First-principles data

formula; system; method; remark; result
macedonite (PbTiO₃); interstitial C (Cᵢ), growth conditions chosen to minimise the dopant's formation energy, C chemical potential 0 eV referenced to the element; r2SCAN with HSE06 band edges; "a lower state may be missing; not checked against measurements"; "formation energy (charge +4, Fermi level at VBM) -3.40 eV; formation energy (charge +2, Fermi level at VBM) 0.63 eV; formation energy (charge +1, Fermi level at VBM) 2.84 eV; formation energy (charge 0, Fermi level at VBM) 4.70 eV; formation energy (charge -1, Fermi level at VBM) 6.84 eV; formation energy (charge -2, Fermi level at VBM) 9.33 eV"
a-InGaZnO (In:Ga:Zn = 3:1:1); mean spectrum of 8 random O atoms, non-defective cell, melt-quench realization 3, spectrum broadened by 1 eV, photon energies calibrated using the experimental ZnO peak; r2SCAN with half a core hole; "such values missed their lab check; a learned potential made the glass"; "O K-edge absorption onset at a cross section of 0.25 Mb 531.70 eV; E_centroid (O K-edge XAS, 528–548 eV) 538.67 eV; O K-edge XANES peak energy (peak 1 of 2) 533.7 eV; energy of the 2nd of 2 peaks in the O K-edge XANES 538.6 eV"